At the r2SCAN meta-GGA level, GaZnSrO (#129) shows a D_calc of 5.58 g/cm3, a formation energy with respect to competing phases of 127 meV atom⁻¹, a cohesive energy (E_coh) of 3.62 eV atom⁻¹ and a density of states at the Fermi level of 0.13 per eV per atom.

According to r2SCAN meta-GGA, SiCH2 (P3m1) has a D_calc of 1.66 g/cm3, a formation energy with respect to competing phases of 57 meV atom⁻¹ and a cohesive energy (E_coh) of 4.41 eV atom⁻¹.

According to r²SCAN0, BeMg16Ca7F48 (#8) has a D_calc of 2.87 g/cm3 and a formation energy with respect to competing phases of 72 meV atom⁻¹.

According to r2SCAN meta-GGA, CrB-type CoTh has a D_calc of 11.83 g/cm3, a cohesive energy (E_coh) of 5.50 eV atom⁻¹ and a density of states at the Fermi level of 0.65 per eV per atom.

According to r²SCAN+rVV10, LiBeB5As (P21/c) has a D_calc of 3.21 g/cm3, a formation energy with respect to competing phases of 120 meV atom⁻¹ and a cohesive energy (E_coh) of 5.17 eV atom⁻¹.

At the r2SCAN meta-GGA level, InAgSi2As4 (#82) shows a D_calc of 5.10 g/cm3, a formation energy with respect to competing phases of 34 meV atom⁻¹ and a cohesive energy (E_coh) of 3.39 eV atom⁻¹.

At the r²SCAN+rVV10 level, KHgB2CN (Cm) shows a D_calc of 4.33 g/cm3, a formation energy with respect to competing phases of 152 meV atom⁻¹, a cohesive energy (E_coh) of 4.94 eV atom⁻¹ and a density of states at the Fermi level of 0.25 per eV per atom.

At the r2SCAN meta-GGA level, LiCa2AlSi2 (Pmc21) shows a D_calc of 2.26 g/cm3, a formation energy with respect to competing phases of -44 meV atom⁻¹, a cohesive energy (E_coh) of 3.63 eV atom⁻¹ and a density of states at the Fermi level of 0.06 per eV per atom.

At the r2SCAN meta-GGA level, CuAu2 (I4/mmm) shows a D_calc of 16.27 g/cm3, a formation energy with respect to competing phases of -5 meV atom⁻¹, a cohesive energy (E_coh) of 3.63 eV atom⁻¹ and a density of states at the Fermi level of 0.28 per eV per atom.

At the r²SCAN+rVV10 level, SnNiF8 (#44) shows a D_calc of 4.61 g/cm3, a formation energy with respect to competing phases of 39 meV atom⁻¹ and a cohesive energy (E_coh) of 3.65 eV atom⁻¹.

According to r2SCAN meta-GGA, Ac2Al9 (Cmcm) has a D_calc of 4.80 g/cm3, a formation energy with respect to competing phases of 17 meV atom⁻¹, a cohesive energy (E_coh) of 3.88 eV atom⁻¹ and a density of states at the Fermi level of 0.38 per eV per atom.

According to r2SCAN meta-GGA, Ta2YLa2LiO8F4 (#2) has a D_calc of 6.57 g/cm3, a formation energy with respect to competing phases of 20 meV atom⁻¹ and a cohesive energy (E_coh) of 6.79 eV atom⁻¹.

According to r²SCAN+rVV10, Sc2CuAgO4 (#166) has a D_calc of 5.15 g/cm3, a formation energy with respect to competing phases of 71 meV atom⁻¹ and a cohesive energy (E_coh) of 5.97 eV atom⁻¹.

At the r2SCAN meta-GGA level, Bi3Co (#14) shows a D_calc of 10.19 g/cm3, a formation energy with respect to competing phases of 146 meV atom⁻¹, a cohesive energy (E_coh) of 2.75 eV atom⁻¹ and a density of states at the Fermi level of 0.41 per eV per atom.

At the r2SCAN meta-GGA level, GaZr4Sb (#187) shows a D_calc of 7.36 g/cm3, a formation energy with respect to competing phases of 112 meV atom⁻¹, a cohesive energy (E_coh) of 5.26 eV atom⁻¹ and a density of states at the Fermi level of 0.27 per eV per atom.

According to r2SCAN meta-GGA, GdAlO3 (R-3c) has a D_calc of 7.49 g/cm3, a formation energy with respect to competing phases of 10 meV atom⁻¹ and a cohesive energy (E_coh) of 6.80 eV atom⁻¹. In the lab, GdAlO3 (perovskite, Pnma) shows a density of 7.4 g/cm³ (theoretical full density).

According to r2SCAN meta-GGA, ZrBe4N4 (#62) has a D_calc of 3.90 g/cm3 and a cohesive energy (E_coh) of 5.69 eV atom⁻¹.

At the r²SCAN+U level, ZnV7O17 (C2/m) shows a D_calc of 3.19 g/cm3.

According to r²SCAN+U, NaMo2P3O12 (#5) has a D_calc of 3.44 g/cm3 and a formation energy with respect to competing phases of -5 meV atom⁻¹.

According to r2SCAN meta-GGA, MgRbSb (#129) has a D_calc of 3.75 g/cm3, a formation energy with respect to competing phases of -114 meV atom⁻¹ and a cohesive energy (E_coh) of 2.41 eV atom⁻¹.

According to r2SCAN meta-GGA, IrOs16Ru15Si32 (#229) has a D_calc of 11.70 g/cm3, a formation energy with respect to competing phases of 33 meV atom⁻¹, a cohesive energy (E_coh) of 6.44 eV atom⁻¹ and a density of states at the Fermi level of 0.12 per eV per atom.

According to r2SCAN meta-GGA, Hg2FeTi2 (#139) has a D_calc of 10.61 g/cm3, a formation energy with respect to competing phases of 61 meV atom⁻¹, a cohesive energy (E_coh) of 3.07 eV atom⁻¹ and a density of states at the Fermi level of 0.66 per eV per atom.

According to r2SCAN meta-GGA, Rh (#12) has a D_calc of 12.22 g/cm3, a formation energy with respect to competing phases of 51 meV atom⁻¹, a cohesive energy (E_coh) of 5.39 eV atom⁻¹ and a density of states at the Fermi level of 1.27 per eV per atom. In experiments on Rh (Fm-3m), the cohesive energy is 138 kcal/mol (298 K). In experiments on Rh (fcc, Fm-3m), the density is 12.4 g/cm³ (298 K).

According to r²SCAN+rVV10, SmLiS2 (#12) has a D_calc of 4.33 g/cm3 and a formation energy with respect to competing phases of 35 meV atom⁻¹.